Simulation summary

We ran rev-vdW-DF2 on a freestanding sheet of MoSSe3W (Pm) (layer count 2) (remark: doubtful) and found that its electron band mass is 0.65 m0.

When Ru2VZn (P4/mmm) is calculated with vdW-DF3-opt1, the D(E) averaged from about 0.4 eV below to about 0.4 eV above E_F is 0.709 states/eV per atom.

We ran HSE on AsNSr2Zn (100) (P2_1/m) (film 19.5 angstroms in thickness) and found that its conduction band minimum below the vacuum level is 1.4 eV.

When CrN3Zr2 (Immm) is calculated with LDA, the magnetization M is 0.4 μ_B/atom.

When an In substitutional on Pt (In_Pt) in 1T-PtTe2 (1 of 9 replaced) is calculated with r²SCAN, the substitution energy is 0.9 eV.

When Ta4In (C2/m) is calculated with r²SCAN, the mean atomic volume is 19 Å^3/atom.

We ran GGA-PBEsol on GdLuO3 (001) (Pnma) (film 8.4 angstroms in thickness) and found that its calculated band gap is 2.6 eV.

We ran rVV10 on a freestanding sheet of Ga2InTe3 (Cm) (1-layer) and found that its conduction band minimum below the vacuum level is 4.0 eV.